Calculations on tetrakis(dimethylamido)hafnium adsorbed on a full inhibitor layer of pentanenitrile (bound by BuCN → C5H8N* + ½ H2; 2.7 per nm²) on bare tungsten(110) (1.48 nm² cell) with transition-state theory on rev-vdW-DF2//r2SCAN+rVV10 (remark: not checked against measurements; with estimated vibrations) yield an Arrhenius activation energy of molecular desorption at 250 °C of 0.66 eV, a 150 °C rate constant for desorption as the intact molecule, as log10(k/s⁻¹) of 11.2 and a 250 °C rate constant for desorption as the intact molecule, as log10(k/s⁻¹) of 12.8.

Calculations on the reaction HfCl4 → HfCl3* + Cl* at a full inhibitor layer of phenol (bound by phenol → C6H5O* + ½ H2; 4.7 per nm²), less one molecule per cell, on bare Cu(111) (1.48 nm² cell) with r2SCAN+rVV10 (remark: not checked against measurements; from a constrained structure, not a true saddle; the inhibitors move aside, over an unknown barrier) yield an apparent activation energy relative to the separated reactants of -0.47 eV, an activation barrier from the adsorbed state of 0.49 eV and a transition-state energy difference between the inhibited and uninhibited surfaces (inhibited − uninhibited, each at its best site) of 0.64 eV.

Calculations on MoO2Cl2 adsorbed on a full inhibitor layer of acetic acid (bound by AcOH → C2H3O2* + ½ H2; 5.6 per nm²), less one molecule per cell, on bare TiN(100) surface (1.78 nm² cell) with optB88-vdW//r2SCAN+rVV10 (remark: not checked against measurements) yield a molecular ΔE_ads (negative for binding) of -2.64 eV.

With transition-state theory on optB88-vdW//r2SCAN+rVV10, we obtain for (cyclopentadienyl)trimethoxohafnium adsorbed on a full inhibitor layer of (dimethylamino)trimethylsilane (bound by SiMe3(NMe2) + H* → SiC3H9* + C2H7N; 2.5 per nm²) on amorphous HfO2 surface bearing 6.7 OH groups per nm² (1.19 nm² cell, gas at 10 Pa) (remark: not checked against measurements; one patch of a glass that a learned potential made; with estimated vibrations) a log10 θ_eq of the intact molecule at 250 °C, neglecting reactions of -4.2.

Calculations on the reaction [C7H5O2]* + Ru(tmm)(CO)3 → [C7H5O2]Ru(tmm)(CO)2* + CO (Ru(tmm)(CO)3 = tricarbonyl(trimethylenemethane)ruthenium) at a full inhibitor layer of benzoic acid (bound by PhCOOH + OH* → C7H5O2* + H2O; 3.4 per nm²), less one molecule per cell, on amorphous SiO2 surface bearing 4.1 OH groups per nm² (1.45 nm² cell, gas at 10 Pa) with transition-state theory on optB88-vdW//r2SCAN+rVV10 (remark: not checked against measurements; one patch of a glass that a learned potential made; the slab has a lower form; with estimated vibrations) yield an E_a for desorption of the gaseous product (Arrhenius, 250 °C) of 0.14 eV and a log10 of the desorption rate constant of the gaseous product in s⁻¹ at 250 °C of 11.6.

Calculations on the reaction [C12H28NSi]* + HfCl4 → Cl* + [C12H28NSi]HfCl3* at a full inhibitor layer of (dimethylamino)dimethyl(octyl)silane (bound by SiMe2(nOct)(NMe2) → SiC12H28N* + ½ H2; 1.9 per nm²) on bare Ru(0001) (1.57 nm² cell) with r2SCAN+rVV10 (remark: not checked against measurements; an unconfirmed saddle) yield an apparent activation energy relative to the separated reactants of 0.44 eV and an activation barrier from the adsorbed state of 1.03 eV.